First-principles data

Formula  Symmetry  System  Method  Remark  Result  measured
Li2CuP  No. 194  -  r2SCAN meta-GGA  -  mean density of states in a window of roughly ±0.4 eV centred on E_F 0.073 states/eV per atom  -
KO4Br  No. 88  (001)-oriented surface, 6.5 Å slab  DFT (PBEsol)  doubtful  min. internuclear distance 1.650 angstrom  -
AgAl3  -  thin film exposing the (100) face, approx. thickness: 10 Å, orientation: {111} (parent cubic basis), substitution: In for outermost Al  DFT (PBE)  -  average nearest-neighbour interatomic distance 2.830 angstrom; thickness t measured between outermost atomic centres 10.66 angstrom; shortest interatomic distance between a substituted site and the remainder of the film 2.835 angstrom  -
Sb3AsO6  No. 4  -  PBE+D3(BJ)  doubtful  conduction-band effective mass 1.08 m_e  -
Ti3AlO6  R3  neutral Ti vacancy (site 1 of 3), 40-atom cell, from the pure elements  SevenNet-l3i5 (machine-learned potential)  -  formation energy 1.9 eV  -
MgZnSSe  P3m1  (11-20) surface, 4.0 Å film  MACE-MPA-0 (machine-learned potential)  -  surface energy per unit area 0.3 J/m²  -
HfTi2C3  No. 164  substitutional tungsten impurity at the titanium site, 25% W substitution  PW91  -  mean density of states in a window of roughly ±0.4 eV centred on E_F 0.222 states/eV per atom  -
GeSb2Se4  No. 166  -  DFT (PBEsol)  -  lowest ω_opt(Γ) (< 0 if imaginary) 40.95 1/cm  -
Zn2C  P42/mnm  (001) surface, 8.2 Å film  optB86b-vdW  doubtful: it includes the strain energy of another functional's geometry  surface energy per unit area 1.5 J/m²  -
ZrNBr  -  2D sheet  HSE06@PBE  -  ionization energy 7.0 eV  -
Nb3WSi8  No. 71  -  RPBE  -  mean density of states in a window of roughly ±0.4 eV centred on E_F 0.284 states/eV per atom  -
BaCu2S2  I4/mmm  (100) surface, 3.9 Å film  DFT (PBEsol)  -  ionization energy 2.3 eV  -
CoGa3  P42/mnm  (100) surface, 9.4 Å film  DFT-LDA  -  work function Φ 4.4 eV  -
MoWS4  No. 187  neutral interstitial molybdenum, referenced to the elemental phases, 24 atoms per supercell, biaxial ε_∥ = -1% in (0001)  r2SCAN meta-GGA  doubtful: it includes the strain energy of another functional's geometry  formation energy 2.8 eV  -
Al2BAs3  P3m1  Se substituting for As (next to 1 B), 1 in 12  DFT-LDA  doubtful: it includes the strain energy of another functional's geometry  substitution energy E_sub 0.3 eV  -
Pb2HfZrO6  No. 160  -  SevenNet-0 (machine-learned potential)  -  incompressibility 121 GPa  -
LaYC2I2  No. 8  -  PBE+D3(BJ)  -  average volume per atom 26 Å³/atom  -
IrTe2  No. 12  biaxially strained by +0.75% in the (11-20) plane  optB88-vdW  -  mean density of states in a window of roughly ±0.4 eV centred on E_F 0.576 states/eV per atom  -
Bi2Sb2SeSTe4  -  Pb substituting for Sb (site 2 of 2) in a sheet, 1 in 4  DFT (PBEsol)  doubtful  M_tot per cell 0.000 Bohr magnetons; maximum local spin moment 0.000 Bohr magnetons  -
TiNbN2  No. 187  -  MACE-MPA-0 (machine-learned potential)  -  isotropic shear modulus μ (Hill approximation) 176.2 GPa; Young's modulus E in the Hill approximation 439.4 GPa; elastic tensor component C11 561.0 GPa; elastic tensor component C12 160.3 GPa; elastic tensor component C13 162.4 GPa; elastic tensor component C33 512.2 GPa  -
InAlP2  No. 115  (100)-oriented surface, 14.0 Å slab  DFT (PBEsol)  -  calculated min. direct gap 1.389 eV  Al0.5In0.5P (alloy, F-43m): smallest direct gap 2.61 eV (film, 6e+17 carriers per cm³, p-type cladding layer in laser structure, photoreflectance)
NiBr2  No. 166  2D sheet, 3-layer slab  DFT-LDA  -  maximum local spin moment 1.306 Bohr magnetons  -
hcp Hf  No. 194  (10-10)-oriented surface, 5.5 Å slab  r2SCAN meta-GGA  -  calculated energy gap 0.0 eV  bulk Hf (hcp, P63/mmc): band gap 0 eV (a metal, no gap)
WC-type VN  P-6m2  (11-20) surface, 8.2 Å film  DFT (PBEsol)  -  mean density of states in a window of roughly ±0.2 eV centred on E_F 0.655 states/eV per atom  -
SnGe3  No. 115  neutral germanium vacancy (next to 2 Ge and 2 Sn), 32-atom host supercell, Ge-rich regime  DFT (PBEsol)  -  formation energy 1.7 eV  -
Zn3S2Se  No. 44  (100)-oriented surface, 5.7 Å slab  HSE06@PBE  -  calculated min. direct gap 3.526 eV  -
CoNi2Si3Ge3  No. 44  -  rSCAN  doubtful: it includes the strain energy of another functional's geometry  E_f -0.2 eV/atom  -
GeAsSe  No. 52  2D sheet, 3-layer slab  PET-OMAD-S+D3(BJ) (machine-learned potential)  -  energy of cleavage 0.6 J/m²  -
MnS  No. 119  substitutional bismuth impurity at the manganese site, substitution level 1/16  optB86b-vdW+U  -  M_tot per cell 4 Bohr magnetons; maximum local spin moment 4.461 Bohr magnetons  -
MgCdZn2O4  No. 156  (11-20)-oriented surface, 8.4 Å slab  HSE06 hybrid DFT  -  E_vac − E_CBM 4.1 eV  -
CdI2-type SnSe2  -  2D sheet, 1L  PBE+D3(BJ)  -  ionization energy 5.9 eV  -
Si2GeN4  No. 11  neutral silicon vacancy (site 2 of 2), relative to the pure elements, supercell of 42 atoms  SevenNet-l3i5 (machine-learned potential)  -  formation energy 11.2 eV  -